orthorhombic AlInCo2O6 (Pnma, #62), spin-paired calculation | r²SCAN+U | density: 6.33 g/cm³
monoclinic CrCaSi2O6 (C2/c, #15) | r²SCAN+U | density: 3.51 g/cm³ | energy above competing phases: 77 meV/atom
TlCu3Ti2S5 (P21/m) | PBEsol | density: 5.90 g/cm³ | energy above competing phases: 111 meV/atom | states at Fermi level: 0.39 per eV per atom
orthorhombic NbLuO3 (Immm, #71) | r²SCAN | density: 8.59 g/cm³ | energy above competing phases: 111 meV/atom | cohesive energy: 6.99 eV/atom